- ordered Mo0.75W0.25N (P-6m2), +0.8% uniaxial strain along [11-20]: PET-OMat-S (machine-learned potential) (remark: without LO-TO splitting) highest phonon wavenumber at q = 0 (without LO–TO splitting) 598 cm⁻¹